Simulation summary

| compound | symmetry | system | method | remark | formation energy E_f [eV] |
|---|---|---|---|---|---|
| rhombohedral MgB2GeO6 | R-3 | neutral vacant oxygen site (VO), 40-atom cell, μ_i = μ_i(pure element) | DFT-HSE06 | - | 5.80 |
| monoclinic W3Si5C8 | Cm | neutral antisite silicon on the carbon sublattice (SiC) (site 4 of 8), 32-atom cell, μ_i = μ_i(pure element) | optPBE-vdW | doubtful: it includes the strain energy of another functional's geometry | 2.56 |
| orthorhombic Cd3S2Se | Immm | neutral hydrogen interstitial defect (H_i), 30-atom cell, μ_i = μ_i(pure element) | SevenNet-0 (machine-learned potential) | - | 0.43 |
| tetragonal Ga3As2Sb | P-4m2 | neutral vacant arsenic site (VAs) (site 3 of 3), 24-atom cell, μ_i = μ_i(pure element) | DFT-r2SCAN | - | 3.31 |
| monoclinic In5Al2As6Sb | Cm | neutral antisite indium on the aluminum sublattice (InAl) (next to 4 As), 28-atom cell, μ_i = μ_i(pure element) | DFT (LDA) | doubtful: it includes the strain energy of another functional's geometry | 0.38 |
| Ta3WCu4Al4 | Cm | neutral Cu-on-Al antisite (next to 2 Al, 4 Cu and 6 Ta), 36-atom cell, from the pure elements | DFT-r2SCAN | - | 1.09 |
| orthorhombic Al8P5Sb3 | Amm2 | neutral vacant antimony site (VSb) (site 1 of 2), 32-atom cell, μ_i = μ_i(pure element) | DFT-HSE06 | doubtful: it includes the strain energy of another functional's geometry | 3.34 |
| tetragonal Hf4CuZn3 | P4/mmm | neutral vacant hafnium site (VHf) (14-fold site), 32-atom cell, μ_i = μ_i(pure element) | r2SCAN+SOC | doubtful: it includes the strain energy of another functional's geometry | 2.01 |